DFT results

Crystal	Symmetry	Case	Functional	Remark	Result
interstitial Cl in amorphous In-Ga oxide (In:Ga = 2:1)	-	at a site where it rests at charge -1 as a chloride ion, with Cl bonded to Ga at 2.51 Å, Fermi level at the conduction band minimum, against ½Cl2	HISS	a learned potential made the glass; not checked against measurements; one site in one model	formation energy in charge state -1 -0.65 eV
atomic Si adsorbed on Rh(211)	-	-	r2SCAN+rVV10//rev-vdW-DF2	the same calculation in rev-vdW-DF2 missed its lab check; the slab's lower magnetic state isn't used	ΔE_form (ref. SiH₄(g) and H₂(g)) -2.62 eV
N vacancy near the interface of pseudomorphic Al₀.₂₅Ga₀.₇₅N on GaN(0001)	-	1.6 Å into the GaN from interface 1, the Ga face, (0001), of GaN against Al0.25Ga0.75N, at a site bonded to 4 Ga, Fermi level at the VBM of GaN, against N2 molecules	DFT (r2SCAN)	one site in one model; not checked against measurements	defect formation energy in charge state +3 2.04 eV; defect formation energy in charge state +2 1.95 eV; defect formation energy in charge state +1 1.83 eV; defect formation energy in charge state 0 4.24 eV; defect formation energy in charge state -1 6.81 eV
C₂H₅ on Si-terminated tetragonal WSi₂(112)	-	-	optB88-vdW//rev-vdW-DF2	the same calculation in rev-vdW-DF2 missed its lab check	ΔE_form (ref. CH₄(g) and H₂(g)) 0.13 eV
adsorbed CHNH on the silicon-terminated (210) surface of TiSi (indexed with b < c < a)	-	-	rev-vdW-DF2	this method missed its lab check	ΔE_form with CH₄, NH₃ and H₂ gases as the energy reference 1.09 eV
SiH₃SiHSiH₃ on the Si/Ti-terminated C54 TiSi₂(131) surface (a < b < c setting)	-	-	r2SCAN+rVV10//rev-vdW-DF2	the same calculation in rev-vdW-DF2 missed its lab check	ΔE_form (ref. SiH₄(g) and H₂(g)) -2.60 eV
CH₃C(CH₂)(CH₃)NH₂_ads on iridium (111)	-	-	r2SCAN+rVV10//rev-vdW-DF2	the same calculation in rev-vdW-DF2 missed its lab check	ΔE_form with CH₄, NH₃ and H₂ gases as the energy reference 1.37 eV
one added water molecule (whole or as two hydroxyls) in amorphous In-Zn oxide (In:Zn = 1:3)	-	mean over sites beside voids, Fermi level at the conduction band minimum, against water vapour	DD-PBE0	a learned potential made the glass; not checked against measurements, and a related check on crystals missed; without dispersion; the sites that gave a value needn't be typical	formation energy (charge 0, as a whole molecule) -0.29 eV
CH₃C(C)C(CH₂)CH₂_ads on ruthenium (101̄5)	-	-	r2SCAN+rVV10//rev-vdW-DF2	the same calculation in rev-vdW-DF2 missed its lab check	ΔE_form (ref. CH₄(g) and H₂(g)) 3.99 eV
interstitial Cl in amorphous InGaZnO4 (cooled at 270 K/ps)	-	at a site where it rests at charge -1 as a chloride ion, with Cl bonded to In at 2.58 Å, In at 2.71 Å, Fermi level at the conduction band minimum, against ½Cl2	HISS	a learned potential made the glass; not checked against measurements; one site in one model	formation energy in charge state -1 -2.06 eV
CH₃CC on Si-terminated tetragonal MoSi₂(112)	-	-	optB88-vdW//rev-vdW-DF2	the same calculation in rev-vdW-DF2 missed its lab check; the surface itself rearranges	ΔE_form (ref. CH₄(g) and H₂(g)) 2.90 eV
ZrN	Fm3̄m	neutral nitrogen vacancy defect (v_N), chemical potentials bounded by the elemental phases or spontaneous vacancy formation, competing compounds not considered	DFT (r2SCAN)	not checked against measurements	formation energy under Zr-rich conditions 0.00 eV; formation energy under N-rich conditions 2.21 eV